Ca2AlNbO6 [P21/c] by r²SCAN -> computed direct gap E<sub>g</sub>^dir 4.07 eV
Lu2PdSe4 [P21/c], no spin by r2SCAN+rVV10 -> computed direct gap E<sub>g</sub>^dir 0.74 eV
BaK<sub>4</sub>O<sub>3</sub> [Imm2] by HSE -> computed direct gap E<sub>g</sub>^dir 2.99 eV, calculated density 2.96 g/cm3, formation energy with respect to competing phases 25 meV/atom
YLiBr<sub>2</sub> [P6<sub>3</sub>/mmc] by HSEsol -> computed direct gap E<sub>g</sub>^dir 1.08 eV, calculated density 4.84 g/cm3, formation energy with respect to competing phases 155 meV/atom